Relaxed structures from a DFT study of Ru at the Σ13 (431)[-111] symmetric tilt grain boundary in fcc Cu

They can include metastable forms and reference structures, such as a clean host or a free molecule. Learned potentials proposed many of the starting structures, and made any amorphous part.

A bicrystal and its third vector (Cu203Ru, net moment 0.6 μB), relaxed in r2SCAN:
204
Lattice="8.2576 5.2632 -0.0024 -2.0644 10.5264 -0.0013 -0.0047 -0.0039 24.4055" pbc="T T T"
Cu -0.009 1.458 0.002
Cu 4.1 2.838 0
Cu 1.798 4.199 -0.001
Cu 4.049 5.267 0
Cu 2.054 6.722 0.002
Cu -0.03 8.101 0.002
Cu 6.165 8.1 0
Cu 3.861 9.462 -0.001
Cu -0.082 10.53 -0.001
Cu 6.113 10.528 0
Cu 4.117 11.985 -0.001
Cu 5.925 14.724 -0.001
Cu 0.017 5.765 1.17
Cu 6.21 5.766 1.167
Cu 2.079 11.029 1.166
Cu 2.09 2.032 1.32
Cu 4.154 7.295 1.321
Cu 6.217 12.555 1.321
Cu -0.045 3.349 1.596
Cu 2.019 8.613 1.595
Cu 4.083 13.876 1.593
Cu 4.132 4.705 2.217
Cu 0.004 9.97 2.218
Cu 6.197 9.969 2.216
Cu 0.052 0.903 2.395
Cu 2.116 6.166 2.396
Cu 4.178 11.428 2.392
Cu 0.011 7.602 2.755
Cu 6.205 7.603 2.752
Cu 2.077 12.865 2.753
Cu 2.031 3.76 3.07
Cu 4.095 9.023 3.072
Cu 6.159 14.286 3.066
Cu 0.017 5.151 3.518
Cu 6.211 5.153 3.516
Cu 2.081 10.415 3.519
Cu 2.085 1.342 3.807
Cu 4.149 6.605 3.808
Cu 6.21 11.866 3.809
Cu 0 2.733 4.139
Cu 2.064 7.997 4.14
Cu 4.128 13.258 4.14
Cu 4.116 4.138 4.569
Cu -0.013 9.402 4.568
Cu 6.179 9.401 4.568
Cu 0.013 0.31 4.866
Cu 2.075 5.573 4.866
Cu 4.139 10.835 4.864
Cu 0.009 6.989 5.217
Cu 6.205 6.991 5.214
Cu 2.077 12.252 5.217
Cu 2.053 3.14 5.57
Cu 4.116 8.405 5.574
Cu 6.183 13.668 5.565
Cu -0.005 4.545 5.938
Cu 6.19 4.545 5.934
Cu 2.062 9.811 5.939
Cu 4.129 5.986 6.264
Cu 0.003 11.248 6.263
Cu 6.192 11.246 6.266
Cu 0.008 2.129 6.632
Cu 2.069 7.393 6.632
Cu 4.138 12.65 6.64
Cu 4.114 3.538 6.985
Cu -0.011 8.808 6.984
Cu 6.177 8.806 6.989
Cu 2.049 4.959 7.334
Cu 4.114 10.224 7.345
Cu 6.182 15.488 7.332
Cu 0.007 6.39 7.637
Cu 6.202 6.393 7.63
Cu 2.077 11.654 7.644
Cu 6.193 13.063 8.049
Cu 2.06 2.533 8.061
Cu 4.124 7.799 8.067
Cu -0.025 3.928 8.398
Cu 2.046 9.196 8.399
Cu 4.105 14.455 8.384
Cu 4.109 5.375 8.684
Cu -0.012 10.643 8.689
Cu 6.175 10.642 8.686
Cu 0.031 1.506 9.128
Cu 2.095 6.77 9.124
Cu 4.167 12.035 9.164
Cu 4.109 2.929 9.441
Cu -0.016 8.193 9.437
Cu 6.177 8.19 9.445
Cu 2.007 4.362 9.807
Cu 4.072 9.629 9.823
Cu 6.135 14.89 9.798
Cu -0.001 5.829 9.996
Cu 6.188 5.822 9.984
Cu 2.068 11.093 10.006
Cu 2.103 1.912 10.599
Cu 4.166 7.168 10.596
Cu 6.235 12.451 10.589
Cu -0.034 3.237 10.876
Cu 2.018 8.485 10.875
Cu 4.087 13.801 10.866
Cu 4.096 4.757 11.035
Cu -0.044 10.018 11.036
Cu 6.173 10.029 11.032
Cu 0.247 1.061 12.172
Cu 2.053 3.796 12.201
Cu 0.068 5.256 12.213
Cu 6.241 5.283 12.21
Cu 2.32 6.319 12.176
Cu 0.007 7.686 12.195
Cu 6.207 7.7 12.189
Cu 4.105 9.032 12.201
Cu 2.087 10.49 12.213
Ru 4.355 11.592 12.178
Cu 2.075 12.947 12.192
Cu 6.171 14.327 12.202
Cu 4.084 4.747 13.372
Cu -0.055 10.007 13.375
Cu 6.159 10.02 13.372
Cu -0.046 3.22 13.525
Cu 2.009 8.468 13.527
Cu 4.078 13.785 13.529
Cu 2.089 1.9 13.792
Cu 4.155 7.157 13.795
Cu 6.223 12.44 13.802
Cu -0.022 5.817 14.427
Cu 6.169 5.808 14.434
Cu 2.047 11.081 14.411
Cu 1.989 4.349 14.596
Cu 4.054 9.617 14.581
Cu 6.119 14.877 14.607
Cu 4.095 2.918 14.961
Cu -0.029 8.181 14.97
Cu 6.163 8.178 14.956
Cu 4.152 12.023 15.235
Cu 0.016 1.494 15.281
Cu 2.081 6.758 15.283
Cu 4.091 5.363 15.722
Cu -0.031 10.631 15.714
Cu 6.156 10.63 15.719
Cu -0.041 3.914 16.011
Cu 2.03 9.182 16.011
Cu 4.09 14.441 16.019
Cu 2.047 2.521 16.34
Cu 4.111 7.787 16.333
Cu 6.179 13.051 16.352
Cu -0.007 6.379 16.776
Cu 6.188 6.382 16.779
Cu 2.063 11.644 16.763
Cu 2.033 4.946 17.07
Cu 4.098 10.212 17.059
Cu 6.166 15.475 17.073
Cu 4.099 3.527 17.42
Cu -0.026 8.796 17.426
Cu 6.162 8.795 17.416
Cu -0.004 2.118 17.777
Cu 2.056 7.381 17.777
Cu 4.126 12.639 17.762
Cu 4.115 5.974 18.14
Cu -0.01 11.237 18.14
Cu 6.178 11.235 18.139
Cu -0.019 4.533 18.472
Cu 6.176 4.532 18.472
Cu 2.048 9.799 18.471
Cu 2.041 3.129 18.834
Cu 4.103 8.393 18.829
Cu 6.17 13.655 18.839
Cu -0.004 6.978 19.194
Cu 6.192 6.98 19.191
Cu 2.065 12.241 19.186
Cu 0.001 0.299 19.544
Cu 2.063 5.562 19.543
Cu 4.127 10.824 19.537
Cu 4.103 4.127 19.837
Cu -0.025 9.391 19.843
Cu 6.166 9.39 19.837
Cu -0.011 2.722 20.271
Cu 2.053 7.985 20.27
Cu 4.117 13.247 20.264
Cu 2.074 1.331 20.599
Cu 4.137 6.593 20.597
Cu 6.199 11.854 20.597
Cu 0.005 5.14 20.893
Cu 6.199 5.142 20.89
Cu 2.069 10.404 20.892
Cu 2.02 3.749 21.334
Cu 4.083 9.012 21.331
Cu 6.148 14.276 21.338
Cu 2.066 12.855 21.649
Cu 0.001 7.591 21.655
Cu 6.194 7.592 21.652
Cu 0.041 0.893 22.016
Cu 2.106 6.156 22.015
Cu 4.168 11.417 22.012
Cu 4.121 4.694 22.189
Cu -0.008 9.958 22.193
Cu 6.185 9.956 22.19
Cu -0.055 3.34 22.814
Cu 2.01 8.605 22.815
Cu 4.073 13.867 22.809
Cu 2.081 2.023 23.085
Cu 4.144 7.287 23.084
Cu 6.207 12.547 23.084
Cu 0.006 5.756 23.241
Cu 6.2 5.758 23.238
Cu 2.069 11.021 23.237

A bicrystal and its third vector (Cu67Ru), relaxed in r2SCAN:
68
Lattice="6.1932 0 -0.0005 2.0644 5.2632 0 -0.002 0.0008 24.3905" pbc="T T T"
Cu 1.982 0.001 0.001
Cu 6.18 1.462 0
Cu 4.094 2.838 0
Cu 4.145 0.503 1.166
Cu 2.086 2.029 1.323
Cu 6.147 3.352 1.592
Cu 4.134 4.71 2.218
Cu 6.245 0.904 2.391
Cu 4.141 2.341 2.749
Cu 2.031 3.762 3.061
Cu 6.212 5.155 3.515
Cu 2.086 1.344 3.809
Cu 6.195 2.733 4.133
Cu 4.117 4.139 4.565
Cu 6.208 0.311 4.86
Cu 4.145 1.729 5.215
Cu 2.056 3.145 5.562
Cu 6.194 4.546 5.929
Cu 2.068 0.723 6.262
Cu 6.208 2.129 6.637
Cu 4.119 3.545 6.979
Cu 2.056 4.965 7.335
Cu 4.144 1.13 7.631
Cu 2.07 2.54 8.05
Cu 6.177 3.934 8.383
Cu 2.058 0.115 8.682
Cu 6.239 1.505 9.148
Cu 4.118 2.93 9.425
Cu 2.008 4.364 9.808
Cu 4.14 0.567 9.988
Cu 2.109 1.908 10.579
Cu 6.144 3.253 10.855
Cu 4.091 4.754 11.023
Ru 6.444 1.061 12.192
Cu 4.143 2.428 12.195
Cu 2.03 3.762 12.195
Cu 6.224 5.249 12.198
Cu 4.087 4.754 13.368
Cu 6.14 3.251 13.535
Cu 2.104 1.909 13.811
Cu 4.132 0.569 14.406
Cu 2.001 4.366 14.582
Cu 4.111 2.931 14.965
Cu 6.232 1.506 15.244
Cu 2.05 0.115 15.71
Cu 6.17 3.935 16.007
Cu 2.064 2.541 16.34
Cu 4.136 1.131 16.762
Cu 2.049 4.966 17.055
Cu 4.113 3.546 17.412
Cu 6.201 2.13 17.754
Cu 2.06 0.724 18.128
Cu 6.187 4.547 18.462
Cu 2.049 3.146 18.829
Cu 4.138 1.73 19.177
Cu 6.201 0.312 19.53
Cu 4.11 4.14 19.826
Cu 6.189 2.734 20.257
Cu 2.079 1.345 20.582
Cu 6.205 5.156 20.876
Cu 2.024 3.763 21.33
Cu 4.134 2.343 21.641
Cu 6.238 0.905 22
Cu 4.127 4.711 22.174
Cu 6.141 3.353 22.798
Cu 2.08 2.03 23.068
Cu 4.14 0.505 23.225
Cu 1.794 4.197 24.387
